Calculated properties

GGA-PBEsol run on TaW6 (R-3) (remark: without LO-TO splitting) finished: maximum zone-center phonon frequency (no LO-TO splitting) = 205 cm⁻¹
r2SCAN+rVV10 run on In8N5As3 (P3m1, no. 156), lead-on-indium substitution (site 2 of 8), 1 in 24 finished: D(E) averaged from about 0.4 eV below to about 0.4 eV above E_F = 0.131 states/eV per atom
GGA-PBEsol run on HfZr2Rh3, (001) film, about 15 Å thick (on the ordered crystal's own axes) finished: D(E) averaged from about 0.2 eV below to about 0.2 eV above E_F = 0.557 states/eV per atom
r²SCAN run on Co4PtNi8 (C2/m), (100) surface, 11.7 Å film finished: work function φ = 4.42 eV
PET-MAD-S 1.6 (machine-learned potential) run on V4AlB5 (Amm2, no. 38) (remark: doubtful: the cell and its end members may not have kept one structure) finished: ΔE_mix vs. Cmcm V2B3 and Cmcm V2Al3 = 75.95 meV/atom
GGA-PBEsol run on Ba2Au4Ga3Sb (C222, no. 21), lanthanum-on-barium substitution, 1 in 6 finished: cell parameter a = 6.579 Å, b lattice parameter = 6.589 Å, unit cell dimension c = 10.52 Å, mean dopant–neighbour distance over the 18 closest atoms = 3.532 Å, lattice volume change on a per-atom basis = -1.365 %
BLYP run on In3Te (P4/mmm) finished: computed band gap = 0.00 eV
SevenNet-l3i5 (machine-learned potential) run on BaIrGa2 (P63/mmc) finished: Voigt–Reuss–Hill shear modulus = 24.46 GPa, Hill Young's modulus E_H = 66.59 GPa, elastic constant C11 = 145.2 GPa, elastic constant C12 = 98.96 GPa, elastic constant C13 = 41.77 GPa, elastic constant C33 = 101.0 GPa